| compound | symmetry | system | method | remark | result |
|---|---|---|---|---|---|
| rhodium aluminide | Pm-3m | manganese impurity atoms dissolved, chemical potentials bounded by the elemental phases or spontaneous vacancy formation, competing compounds not considered | optB86b-vdW on r²SCAN geometries | the same calculation in r2SCAN missed its lab check | equilibrium activation energy for diffusion by the Al vacancy mechanism, relative to its most stable site (Rh-rich limit) 2.61 eV; Al-rich equilibrium activation enthalpy of diffusion via V_Al, with its most stable site as the zero of energy 5.83 eV |
| Ni2Al3 | P-3m1 | dissolved Hf, rich limits set by the pure elements or spontaneous vacancies, ignoring other compounds | optB86b-vdW on r²SCAN geometries | the same calculation in r2SCAN missed its lab check; this route is in doubt | equilibrium activation energy for diffusion by the Al vacancy mechanism, relative to its most stable site (Ni-rich limit) 2.37 eV; Al-rich equilibrium activation enthalpy of diffusion via V_Al, with its most stable site as the zero of energy 3.39 eV |